| crystal | space group | case | functional | remark | result |
|---|---|---|---|---|---|
| ZrC | Fm-3m | Rh_C | optB86b-vdW on r2SCAN geometries | not checked against measurements | solution energy (against bulk Rh and diamond) 4.36 eV |
| pristine tungsten (110) substrate | - | C atom (bonded to 3 F and C) of intact adsorbed CF3COOH, θ = 0.88 nm⁻² | r2SCAN+rVV10 | - | shortest bond length C-F 1.34 Å; longest bond length C-F 1.36 Å; bond length C-C 1.52 Å; height above the adsorbate-free surface's top heavy atom 3.3 Å |
| 4H-SiC | - | Al_Si–Be_Si, 4H polytype, charge -1, spin 1, on the hexagonal site of Si and the hexagonal site of Si, about C1 symmetry | PBEsol on HSE06 geometries | the ground state is unsure | net spin on all the Al atoms 0.03 electrons; net spin on all the Be atoms 0.09 electrons; net spin on all the C atoms 1.74 electrons; net spin on all the Si atoms 0.13 electrons |
| wurtzite AlN with P on 4.17% of the anion sites | - | stress-free, Al48P2N46 cell, uniform polarization reversal through the layered hexagonal structure | r2SCAN+rVV10 | this method missed its lab check; real films switch at far lower fields | intrinsic coercive field from the path's steepest slope (forward) 36.7 MV/cm; intrinsic coercive field from the path's steepest slope (backward) 36.8 MV/cm |
| porous carbon-doped oxide (SiCOH) with a methyl-to-silicon ratio of 2:3 (Si27C18O45H54 supercell) | - | reaction Si-CH3 + CH3OH → Si-OCH3 + CH4 of one molecule with one Si-CH3 bond, product configuration for a single 1.84 Å bond chosen for a low saddle-point energy, initial neighbours 3 O and 1 C for the attacked Si, 3 H and 1 Si for the leaving C, angles to the bond at the latter 111°, 111° and 112° | r2SCAN+rVV10 | the glass is a bond-switching model | Bader charge of the attacked Si 3.26 e; Bader charge of the molecule's O -1.40 e |
| amorphous HfO2 bearing 6.7 fluorine atoms per square nanometer | - | surface Hf atom (bonded to 5 O and F, and to Cl of the adsorbate; 3.4 Å below the adsorbate-free surface's top heavy atom) beside intact adsorbed ZrCl4, θ = 0.84 nm⁻² | r2SCAN ΔSCF on r2SCAN+rVV10 geometries | its lab check passed, but had no case like this; one small patch, and a learned potential made the glass; the surface is metastable, as it has a lower form; its calibration, in a metal, may not carry over; a bond of the surface opens; less sure for a transition metal in a compound | core-level Hf 4f7/2 binding energy (from the vacuum level of the adsorbate-free surface, calibrated to one measured line) 22.48 eV |
| MoSi2 | I4/mmm | interstitial Si | DFT-PBEsol | the same calculation in r2SCAN missed its lab check on diffusion in compounds; may not be converged with the cell's size | activation energy of diffusion, formation plus migration (in the basal plane, stoichiometric crystal at 300 °C) 5.52 eV |
| additional O atom in a-Zr41Si11N48 | - | single configuration, highest saddle point along the easiest infinite (percolating) pathway, Zr/Zr/Si neighbours at 2.04/2.06/2.36 Å, no zero-point correction | DFT-r2SCAN | not checked against measurements; for H in metallic glasses such barriers are mostly above the measured ones; a learned potential made the glass | activation energy of permeation (per atom, from triplet O2 gas) -2.62 eV |
| Al3Sc | Pm-3m | freestanding 1.3-nm-thick (110)-oriented thin film, conduction along [001] at 300 K, ordered array of 4.2 chlorine adatoms per nm² on the upper face of 9 atomic layers ending in aluminum on both sides | PBEsol on rescaled r2SCAN geometries | not checked against measurements | ballistic conductance per width (Fermi level shifted by -0.2 eV) 9.48 G₀/nm; ballistic conductance per width (Fermi level shifted by -0.1 eV) 10.0 G₀/nm; ballistic conductance per width (Fermi level shifted by +0.1 eV) 8.72 G₀/nm; ballistic conductance per width (Fermi level shifted by +0.2 eV) 8.57 G₀/nm |
| RhAl | Pm-3m | Ru migration by the vacancy mechanism, on Rh's site, paired with a vacancy of Rh | optB86b-vdW on r2SCAN geometries | not checked against measurements; activation energies built on it missed their lab check | migration barrier (in all three dimensions) 3.86 eV; top of the highest hop in which the guest moves (above the lowest guest-vacancy pair) 3.86 eV |
| the second transition state in the aqueous cleavage of the Si-N bond of Si(OH)3-N(SiH3)2 (a cluster model of silicon nitride) by H2O2 (keeping its O-O bond) | - | 3 further explicit waters, etchant at 1 mol/L, associative path; at this point: H transfer | B3LYP-D4/C-PCM | - | Si-N distance (bond to the leaving group) 1.904 Å; magnitude of the imaginary frequency 727 cm-1 |
| amorphous SiO2 with 4.1 OH per nm² | - | band of the Si-I stretch of I bonded to Si (mixed with the skeletal bend at SiH2 bonded to I and O; one mode per cell) at the reacting site after the step O-H* + SiH2I2 → O-SiH2I* + HI, 1.5 nm² cell | r2SCAN+rVV10 | one small patch, and a learned potential made the glass; the product may have lower forms; less sure, as it couples to atoms that were held | share of the named motion in the band 71 % |